Simulation summary

DFT (LDA) run on Zn2CuBa (space group Cmcm, orthorhombic) finished: density of states within about 0.2 eV of the Fermi level = 0.495 states/eV per atom
rev-vdW-DF2 run on TiHf2Se4Te2 (space group C2/m, monoclinic) finished: density of states within about 0.2 eV of the Fermi level = 0.289 states/eV per atom
DFT-r2SCAN run on Al2Co2Ir2CuHf (space group P-4m2, tetragonal), (001) plane strained biaxially by +3%, remaining dimensions unchanged finished: density of states within about 0.2 eV of the Fermi level = 0.353 states/eV per atom, mean in-plane stress, positive in tension = 12.30 GPa
DFT-PBEsol run on Ge4Si3C (space group R3m, rhombohedral), (11-20) plane strained biaxially by +3%, remaining dimensions unchanged finished: density of states within about 0.2 eV of the Fermi level = 0.066 states/eV per atom, energy relative to the unstrained cell = 21.85 meV/atom, mean in-plane stress, positive in tension = 5.819 GPa